Simulation summary

Task: estimate the PBEsol on HSE06 geometries result for the platinum–gallium complex (Pt_{Si}–Ga_{Si}) in silicon (charge 0, spin 1/2, about Cs symmetry, nucleus: Si with 3 Si at 2.34 to 2.36 Å and 1 Pt at 2.35 Å, 2.35 Å from the atom with the most spin) (remark: the isotropic part lacks core polarization).
Answer: isotropic part of the ²⁹Si hyperfine tensor -46.2 MHz and b(²⁹Si) (A∥ = a + 2b) -19.8 MHz

Task: estimate the r2SCAN on HSE06 geometries result for the oxygen–phosphorus complex (O_{i}–P_{C}) in 4H-silicon carbide (4H polytype, charge 0, spin 1/2, on the quasi-cubic site of C, about C1 symmetry, nucleus: Si with 4 C at 1.91 to 1.93 Å, 3.18 Å from the atom with the most spin) (remark: this charge is never the stable one; probably depends on the cell's size; sensitive to the k-mesh; the isotropic part lacks core polarization).
Answer: isotropic part of the ²⁹Si hyperfine tensor -49.0 MHz and b(²⁹Si) (A∥ = a + 2b) -0.51 MHz